4H-SiC (space group P63mc), Ti on C's site, on the 2b site with 4 Si neighbours at a mean 1.88 Å; DD-RSH-CAM; distance from the Ti atom to its nearest neighbour, Si (charge 0): 2.17 Å; displacement of the Ti atom from the lattice site (charge 0): 1.27 Å; distance from the Ti atom to its nearest neighbour, Si (charge -1): 2.18 Å; displacement of the Ti atom from the lattice site (charge -1): 1.19 Å
GeSi$_{3}$ (space group P$\bar{4}$m2, no. 115), interstitial Ti, atomically ordered alloy; DD-RSH-CAM; distance from the Ti atom to its nearest neighbour, Si (charge +2): 2.51 Å; distance from the Ti atom to its nearest neighbour, Si (charge +1): 2.50 Å; distance from the Ti atom to its nearest neighbour, Si (charge 0): 2.47 Å